PBEsol ΔSCF on r2SCAN+rVV10 geometries gives a C atom (in C5HF6O2; bonded to 3 F and C; C-F 1.33 to 1.35 Å, C-C 1.52 Å) of reacted hexafluoroacetylacetone (enol) (split into C5HF6O2 (on Si) and H (on O)) on dehydrated amorphous SiO2 with strained, exposed Si sites and 1.4 free OH/nm² (θ = 0.69 nm⁻²) (remark: its lab check passed, but had no case like this; one small patch, and a learned potential made the glass; the surface is metastable, as it has a lower form; other products may be lower) a core-level C 1s binding energy (from the vacuum level of the adsorbate-free surface, calibrated to one measured line) of 298.20 eV.
HSE06 ΔSCF on r2SCAN+rVV10 geometries predicts that a C atom (bonded to 3 H and Si; one of 3 alike) of intact adsorbed SiMe3Cl on bare monoclinic ZrO2(-111) (coverage 0.75 per nm²) (remark: its lab check passed, but had no case like this; at best metastable, as a reacted form is lower) has a core-level C 1s binding energy (from the vacuum level of the adsorbate-free surface, calibrated to one measured line) of 290.20 eV.
r2SCAN ΔSCF on r2SCAN+rVV10 geometries gives a C atom (in C9H9O3Ru; bonded to O and Ru) of the adsorbed product of the step Ru(dmbd)(CO)3 → C9H9O3Ru* + H* (Ru(dmbd)(CO)3 dissociates at a C-H bond of one of the diene's methyls; dmbd = 2,3-dimethylbutadiene) on Ru(0001) slab with an ordered (2×2) overlayer of O adatoms in threefold hcp positions (¼ monolayer) (θ = 0.99 nm⁻²) (remark: its lab check passed, but had no case like this; the product may have lower forms) a core-level C 1s binding energy (from the Fermi level, calibrated to one measured line) of 286.75 eV.
r2SCAN ΔSCF on r2SCAN+rVV10 geometries gives a C atom (bonded to 2 H, N and C; one of 4 alike) of intact adsorbed Zr(NEtMe)4 on clean α-Al2O3(0001) surface (θ = 0.73 nm⁻²) (remark: its lab check passed, but had no case like this) a core-level C 1s binding energy (from the vacuum level of the adsorbate-free surface, calibrated to one measured line) of 290.57 eV.
r2SCAN ΔSCF on r2SCAN+rVV10 geometries predicts that a C atom (in C5H7O2; bonded to H and 2 C) of reacted acetylacetone (enol) (split into C5H7O2 (on Hf) and H (on N)) on aminated m-HfO2(001) (3.8 μ-NH2 nm⁻², 3.8 μ-OH nm⁻²) (θ = 0.95 nm⁻²) (remark: its lab check passed, but had no case like this; the surface is metastable, as it has a lower form; other products may be lower) has a core-level C 1s binding energy (from the vacuum level of the adsorbate-free surface, calibrated to one measured line) of 289.33 eV.
r2SCAN ΔSCF on r2SCAN+rVV10 geometries gives a C atom (bonded to 3 H and C, and to Mo of the surface) of intact adsorbed acetylacetone (enol) on pristine molybdenum (110) substrate (θ = 0.89 nm⁻²) (remark: its lab check passed, but had no case like this) a core-level C 1s binding energy (from the Fermi level, calibrated to one measured line) of 285.14 eV.
RPBE ΔSCF on r2SCAN+rVV10 geometries predicts that a C atom (bonded to O and Co, and to 3 Ir of the surface) of intact adsorbed CoCp(CO)2 on pristine iridium (111) substrate (θ = 0.98 nm⁻²) (remark: its lab check passed, but had no case like this; partly dissociated, with a bond stretched by over 18%; at best metastable, as a reacted form is lower) has a core-level C 1s binding energy (from the Fermi level, calibrated to one measured line) of 285.11 eV.
r2SCAN ΔSCF on r2SCAN+rVV10 geometries predicts that a C atom (bonded to 3 H and C; one of 3 alike) of gaseous triethylamine (NEt3) (one molecule in free space) has a core-level C 1s binding energy (from the vacuum level, calibrated to one measured line) of 290.36 eV, a core-level C 1s binding-energy shift (relative to C bonded to 4 H in gaseous CH4) of -0.48 eV, an initial-state part of the C 1s shift (relative to C bonded to 4 H in gaseous CH4) of 0.16 eV and a final-state (screening) part of the C 1s shift (relative to C bonded to 4 H in gaseous CH4) of -0.64 eV.
r2SCAN ΔSCF on r2SCAN+rVV10 geometries predicts that a C atom (bonded to 3 H and C) of intact adsorbed EtOH on clean TiN(100) (θ = 0.86 nm⁻²) (remark: its lab check passed, but had no case like this; the hole is probably overscreened in this small cell) has a core-level C 1s binding energy (from the Fermi level, calibrated to one measured line) of 286.49 eV.
PBEsol ΔSCF on r2SCAN+rVV10 geometries gives a C atom (bonded to 3 H and C; C-C 1.52 Å) of gaseous (2,4-dimethylpentadienyl)(ethylcyclopentadienyl)ruthenium (Ru(EtCp)(dmpd)) (isolated molecule) (remark: its lab check passed, but lacked some of these elements) a core-level C 1s binding energy (from the vacuum level, calibrated to one measured line) of 290.24 eV and a core-level C 1s binding-energy shift (relative to C bonded to 4 H in gaseous CH4) of -0.60 eV.
PBEsol ΔSCF on r2SCAN+rVV10 geometries predicts that a C atom (in C11H21O2; bonded to 3 H and C; one of 6 alike) of reacted 2,2,6,6-tetramethyl-3,5-heptanedione (enol) (turned into C11H21O2 (with H from the slab, on Si)) on H-terminated Si(100)-(2×1) (one H per dimer atom) (θ = 0.42 nm⁻²) (remark: its lab check passed, but had no case like this; other products may be lower) has a core-level C 1s binding energy (from the vacuum level of the adsorbate-free surface, calibrated to one measured line) of 289.42 eV.
PBEsol ΔSCF on r2SCAN+rVV10 geometries predicts that a C atom (in C3H5O; bonded to 3 H and C) of reacted EtCOOH (split into C3H5O (on Ni and Si) and OH (on Si)) on clean NiSi(010) slab (Miller indices referred to the Pnma cell with b shortest) (θ = 0.89 nm⁻²) (remark: its lab check passed, but had no case like this; the thin slab distorts; the surface is metastable, as it has a lower form; other products may be lower) has a core-level C 1s binding energy (from the Fermi level, calibrated to one measured line) of 284.40 eV.
RPBE ΔSCF on r2SCAN+rVV10 geometries gives a C atom (bonded to H and 2 C) of gaseous trifluoroacetylacetone (enol) (Htfac) (one molecule in free space) a core-level C 1s binding energy (from the vacuum level, calibrated to one measured line) of 290.78 eV and a core-level C 1s binding-energy shift (relative to C bonded to 4 H in gaseous CH4) of -0.06 eV.
RPBE ΔSCF on r2SCAN+rVV10 geometries predicts that a C atom (bonded to H and 2 C, and to 2 W of the surface; one of 2 alike) of intact adsorbed aniline on pristine tungsten (110) substrate (θ = 0.88 nm⁻²) (remark: its lab check passed, but had no case like this) has a core-level C 1s binding energy (from the Fermi level, calibrated to one measured line) of 284.59 eV.
r2SCAN ΔSCF on r2SCAN+rVV10 geometries gives a C atom (bonded to 3 H and Si; C-Si 1.85 Å) of intact adsorbed SiMe3(NHSiMe3) on pristine am-InGaZnO4 surface (θ = 0.86 nm⁻²) (remark: its lab check passed, but had no case like this; one small patch, and a learned potential made the glass; a bond of the surface opens) a core-level C 1s binding energy (from the vacuum level of the adsorbate-free surface, calibrated to one measured line) of 289.30 eV.
RPBE ΔSCF on r2SCAN+rVV10 geometries predicts that a C atom (bonded to 3 H and C; one of 4 alike) of intact adsorbed SiH3(NiPr2) on pristine copper (111) substrate (θ = 1.14 nm⁻²) (remark: its lab check passed, but had no case like this; at best metastable, as a reacted form is lower; the hole is probably overscreened in this small cell) has a core-level C 1s binding energy (from the Fermi level, calibrated to one measured line) of 284.61 eV.